With PBEsol, we obtain for a (001)-oriented slab of Rh3Ni4 (slab thickness ca. 12 Å, Miller indices {100} referred to the underlying cubic lattice) a spin polarisation near the Fermi level of -28.21 % and a maximum local spin moment of 0.747 μB. With r2SCAN+rVV10, we obtain for a neutral Co_In center (next to 1 Co, 4 Hf, 5 In and 2 Zr) in Hf2Zr2Co2In5 (space group P2/m) (supercell of 33 atoms) a spin polarisation near the Fermi level of 1.29 %, a total spin moment per cell of 3.882 μB and a maximum local spin moment of 1.836 μB.